DFT results

Within r2SCAN on r2SCAN+rVV10 geometries, the adsorbed product of the step SiMe3Cl → SiMe3* + Cl* on pristine TiN (100) facet (coverage = 0.86/nm2) (remark: the product may have lower forms) is found to have a Φ (with adsorbate) of 3.18 eV.

oxygen vacancy near the a-HfO2/a-SiO2 interface (1.5 Å into the amorphous SiO2 from interface 1, total charge +2, reaction: H in the O vacancy + H on a nearby anion → the vacancy + H2) was studied in HSE06 + transition-state theory with a kT/h prefactor (remark: one path at one site in one model; more than one step, with one saddle converged; not checked against measurements), where its log10 of the ZPE-corrected reverse rate constant in s⁻¹ at 125 °C equals -4.7 and its log10 of the ZPE-corrected reverse rate constant in s⁻¹ at 400 °C equals 2.7.